Simulation summary

- AlSb(1 1 0) surface, d_slab = 8.7 Å: DFT (PBEsol) VBM depth below vacuum 4.9 eV; vs experimental value: ionisation energy 5.22 eV (single crystal, (110) face, 2e+17 carriers per cm³, 300 K, p-type, photoemission threshold)